First-principles data

Ba2ZrTiO6 (Fm-3m) by PBEsol => E_form -3.30 eV atom⁻¹
Mg3Pd2AgH3 (Pmmm, #47) by r2SCAN => E_form -0.33 eV atom⁻¹
SnF2 (Pna2_1, #33) by r2SCAN => E_form -2.37 eV atom⁻¹; vs experiment: SnF2 (C2/c): formation enthalpy -648.5 kJ/mol (298.15 K)
LiCuSbO4 (P2/m) by r2SCAN => E_form -1.47 eV atom⁻¹
RbFeSe2 (P4_2/mmc, #131) by r2SCAN+rVV10 => E_form -0.85 eV atom⁻¹
Li2MnP2 (I-42d, #122) by r2SCAN => E_form -0.51 eV atom⁻¹
W2NiB2 (Immm) by r2SCAN => E_form -0.46 eV atom⁻¹
LiHf3N4 (R-3m, #166) by r2SCAN => E_form -1.75 eV atom⁻¹
KSrBr3 (R-3) by r2SCAN+rVV10 => E_form -2.22 eV atom⁻¹
LiN (Pmmm, #47) by r2SCAN => E_form -0.39 eV atom⁻¹
LaRh (Pnma, #62) by PBEsol => E_form -0.65 eV atom⁻¹; vs experiment: LaRh (Cmcm): formation enthalpy -113 kJ/mol (298 K, high temperature calorimetry)
ICl (P21/c) by r2SCAN+D4 => E_form -0.24 eV atom⁻¹; vs experiment: formation enthalpy -35 kJ/mol (monoclinic)
ZrFeCo (Imma, #74) by r2SCAN => E_form -0.21 eV atom⁻¹
NaLi2VO4 (I-42m, #121) by r2SCAN => E_form -2.48 eV atom⁻¹
AgRa2O3 (C2/m) by r2SCAN => E_form -1.90 eV atom⁻¹
RbSrCl3 (Pm-3m, #221) by rev-vdW-DF2 => E_form -2.41 eV atom⁻¹
MgCu2-type SrAl2 (Fd-3m) by r2SCAN => E_form -0.28 eV atom⁻¹
Sr2TaSbO6 (P2_1/c, #14) by r2SCAN => E_form -2.73 eV atom⁻¹
LiGaSi2N4 (Pc) by r2SCAN => E_form -1.15 eV atom⁻¹
rock salt YbS by HSE06 => E_form -2.28 eV atom⁻¹; vs experiment: formation enthalpy -97.9 kcal/mol (298 K)
SrCdHfSnO6 (R3, #146) by HSE06 => E_form -2.42 eV atom⁻¹
BiScO2S (P3m1) by r2SCAN => E_form -2.10 eV atom⁻¹
Li6BeSi2 (P3m1, #156) by r2SCAN => E_form -0.20 eV atom⁻¹
NaPd2Si2 (I4/mmm, #139) by r2SCAN => E_form -0.50 eV atom⁻¹
ThTaN3 (R-3c, #167) by r2SCAN => E_form -1.68 eV atom⁻¹
CaSn3 (Pm-3m, #221) by r2SCAN => E_form -0.36 eV atom⁻¹; vs experiment: formation enthalpy -180 kJ/mol, or -0.4664 eV/atom
LiRe2Rh3 (P-6m2, #187) by r2SCAN => E_form -0.10 eV atom⁻¹
LiMgIrH6 (F-43m, #216) by r2SCAN => E_form -0.49 eV atom⁻¹
AcGe3 (P6_3/mmc, #194) by r2SCAN => E_form -0.45 eV atom⁻¹
BaAl (Cmcm, #63) by PBEsol => E_form -0.12 eV atom⁻¹
TlCuZrS3 (Cmcm, #63) by HSE06 => E_form -1.15 eV atom⁻¹
YCBr (C2/m, #12) by PBE => E_form -1.11 eV atom⁻¹